Computed values

Calculations on a surface Ge atom (bonded to O and 2 Ge, and to F of the adsorbate; 1.7 Å below the adsorbate-free surface's top heavy atom) beside reacted XeF2 (split into Xe (with no bond to the surface) and 2 × F (on Ge)) on dimerized Ge(100) (2×1) fully covered by OH/H pairs, one per dimer, with the OH groups in line along one side of the row (coverage 0.78 per nm²) with HSE06 ΔSCF on r2SCAN+rVV10 geometries (remark: its lab check passed, but had no case like this; a 3p hole stands in for the 3d one; other products may be lower) yield a core-level Ge 3d5/2 binding energy (from the vacuum level of the adsorbate-free surface, calibrated to one measured line) of 35.31 eV and a core-level Ge 3d5/2 binding-energy shift (relative to the substrate's own line) of 1.36 eV.

With r2SCAN ΔSCF on r2SCAN+rVV10 geometries, we obtain for a Ge atom (bonded to 4 Cl, and to Si of the surface) of intact adsorbed GeCl4 on clean NiSi(010) (Pnma setting, b the shortest axis) (coverage 0.89 per nm²) (remark: its lab check passed, but had no case like this; the thin slab distorts; the surface is metastable, as it has a lower form; partly dissociated, with a bond stretched by over 18%; a 3p hole stands in for the 3d one; at best metastable, as a reacted form is lower) a core-level Ge 3d5/2 binding energy (from the Fermi level, calibrated to one measured line) of 30.44 eV.